Formula	Case	Functional	Remark	Result
thermal ALD of MoSi2 on Mo/Si-terminated tetragonal MoSi2(110) from MoF5, then Si3H8	doses: 10 Pa for 2 s then 100 Pa for 10 s, with 5 s purges	a mean-field microkinetic model on RPBE//rev-vdW-DF2 (worse than guessing on published processes)	this model missed its lab check; growth from the precursor alone may be false; some by-products' volatility is assumed; no growth of MoSi2; that may be false, as this functional puts deposition too far uphill; the amount may depend on the film's assumed reach	net growth per cycle of molybdenum at a deposition temperature of 100 °C 0.068 atoms/nm²; net growth per cycle of silicon at a deposition temperature of 100 °C 0.14 atoms/nm²
MoF6/CH3OH thermal ALD process for Mo on Mo(111)	doses: 10 Pa for 2 s then 100 Pa for 10 s, with 5 s purges	a mean-field microkinetic model on RPBE//rev-vdW-DF2 (worse than guessing on published processes)	this model missed its lab check; saturation is unsure, as dense layers rebuild the surface; no growth of Mo, with solid MoF3 favoured; that may be false, as this functional puts deposition too far uphill	net growth per cycle of molybdenum at a deposition temperature of 100 °C 0.00 atoms/nm²